{"compound": "C1 Hf2 N2 Zr1", "space_group": "I4/mmm", "system": "-1.6% biaxial strain in the (001) plane", "method": "PET-MAD-S 1.6 (machine-learned potential)", "E_strain [meV atom⁻¹]": 11.24, "avg. in-plane stress (+ = tension) [GPa]": -9.774}
{"compound": "lithium monoboride", "space_group": "P6_3/mmc", "method": "r²SCAN+rVV10", "average DOS within approximately ±0.2 eV of the Fermi level [states/eV per atom]": 0.142}